Simulation summary

compound  symmetry  case  functional  remark  result
Si  -  substitutional sulfur dopant next to a substitutional gallium dopant, in its lowest form at each charge  DFT-r2SCAN  -  lowest of the three principal elastic dipole components, charge +1, Fermi level pinned to the VBM (positive = lattice dilation) 1.4 eV; second-largest principal value of the elastic dipole tensor Pij at q = +1 with the Fermi level at the valence band edge (positive sign for expansion) 1.4 eV; maximum principal elastic dipole, charge +1, EF − E_VBM = 0 (positive for expansion) 2.0 eV
4H-SiC  No. 186  interstitial nitrogen atom next to nitrogen substituting for carbon, in its lowest form at each charge  DFT-HSE06  not checked against measurements  lowest of the three principal elastic dipole components, charge +1, Fermi level pinned to the VBM (positive = lattice dilation) 2.4 eV; second-largest principal value of the elastic dipole tensor Pij at q = +1 with the Fermi level at the valence band edge (positive sign for expansion) 5.6 eV; maximum principal elastic dipole, charge +1, EF − E_VBM = 0 (positive for expansion) 27.3 eV
GaN  -  missing nitrogen atom next to iron substituting for gallium, in its lowest form at each charge  DD-r2SCAN  not checked against measurements  lowest of the three principal elastic dipole components, charge -1, Fermi level pinned to the VBM (positive = lattice dilation) -12.0 eV; second-largest principal value of the elastic dipole tensor Pij at q = -1 with the Fermi level at the valence band edge (positive sign for expansion) -2.7 eV; maximum principal elastic dipole, charge -1, EF − E_VBM = 0 (positive for expansion) -2.7 eV
bixbyite Y2O3  -  zirconium substituting for yttrium next to aluminum substituting for yttrium, in its lowest form at each charge  DFT-HSE06  the supercell may bias an open shell's anisotropy; not checked against measurements  lowest of the three principal elastic dipole components, charge +2, Fermi level pinned to the VBM (positive = lattice dilation) -18.6 eV; second-largest principal value of the elastic dipole tensor Pij at q = +2 with the Fermi level at the valence band edge (positive sign for expansion) -16.7 eV; maximum principal elastic dipole, charge +2, EF − E_VBM = 0 (positive for expansion) -14.6 eV
cubic BAs  F-43m  interstitial Br, in the lowest form on its migration path  DFT-HSE06  a rival form or path lies close; not checked against measurements  lowest of the three principal elastic dipole components, charge -1, Fermi level pinned to the VBM (positive = lattice dilation) 9.5 eV; second-largest principal value of the elastic dipole tensor Pij at q = -1 with the Fermi level at the valence band edge (positive sign for expansion) 10.7 eV; maximum principal elastic dipole, charge -1, EF − E_VBM = 0 (positive for expansion) 54.0 eV
zinc-blende GaP  F-43m  Mo on Ga's site, in its lowest form at each charge  DD-r2SCAN  not checked against measurements  algebraically smallest eigenvalue of Pij, the elastic dipole tensor, in the 0 charge state (positive if the crystal expands) 0.9 eV; intermediate eigenvalue of the elastic dipole tensor in charge state 0 (positive for lattice expansion) 0.9 eV; largest eigenvalue of the defect force-dipole tensor at charge 0 (positive when the defect expands the lattice) 2.3 eV
cubic Cu2O  No. 224  missing oxygen atom next to zinc substituting for copper, in its lowest form at each charge  DFT-r2SCAN  not checked against measurements  lowest of the three principal elastic dipole components, charge -1, Fermi level pinned to the VBM (positive = lattice dilation) -11.8 eV; second-largest principal value of the elastic dipole tensor Pij at q = -1 with the Fermi level at the valence band edge (positive sign for expansion) -11.0 eV; maximum principal elastic dipole, charge -1, EF − E_VBM = 0 (positive for expansion) -10.7 eV
orthorhombic Si2N2O  No. 36  phosphorus substituting for silicon next to carbon substituting for nitrogen, in its lowest form at each charge  DFT-HSE06  the supercell may bias an open shell's anisotropy; not checked against measurements  lowest of the three principal elastic dipole components, charge +1, Fermi level pinned to the VBM (positive = lattice dilation) -5.8 eV; second-largest principal value of the elastic dipole tensor Pij at q = +1 with the Fermi level at the valence band edge (positive sign for expansion) -0.6 eV; maximum principal elastic dipole, charge +1, EF − E_VBM = 0 (positive for expansion) -0.5 eV
wurtzite ZnO  P63mc  Re on Zn's site, in its lowest form at each charge  DFT-HSE06  not checked against measurements  lowest of the three principal elastic dipole components, charge +2, Fermi level pinned to the VBM (positive = lattice dilation) 6.6 eV; second-largest principal value of the elastic dipole tensor Pij at q = +2 with the Fermi level at the valence band edge (positive sign for expansion) 10.0 eV; maximum principal elastic dipole, charge +2, EF − E_VBM = 0 (positive for expansion) 16.8 eV
quartz (SiO2)  No. 154  zirconium substituting for silicon next to sulfur substituting for oxygen, in its lowest form at each charge  DFT-r2SCAN  not checked against measurements  algebraically smallest eigenvalue of Pij, the elastic dipole tensor, in the 0 charge state (positive if the crystal expands) 2.7 eV; intermediate eigenvalue of the elastic dipole tensor in charge state 0 (positive for lattice expansion) 9.0 eV; largest eigenvalue of the defect force-dipole tensor at charge 0 (positive when the defect expands the lattice) 17.3 eV
Ge  -  substitutional bismuth dopant next to a substitutional bismuth dopant, in its lowest form at each charge  DD-r2SCAN  -  algebraically smallest eigenvalue of Pij, the elastic dipole tensor, in the 0 charge state (positive if the crystal expands) 12.7 eV; intermediate eigenvalue of the elastic dipole tensor in charge state 0 (positive for lattice expansion) 16.0 eV; largest eigenvalue of the defect force-dipole tensor at charge 0 (positive when the defect expands the lattice) 16.0 eV
β-Si3N4  P63/m  Hf on Si's site next to Mg on Si's site, in its lowest form at each charge  DFT-r2SCAN  not checked against measurements  algebraically smallest eigenvalue of Pij, the elastic dipole tensor, in the 0 charge state (positive if the crystal expands) 17.0 eV; intermediate eigenvalue of the elastic dipole tensor in charge state 0 (positive for lattice expansion) 25.3 eV; largest eigenvalue of the defect force-dipole tensor at charge 0 (positive when the defect expands the lattice) 43.9 eV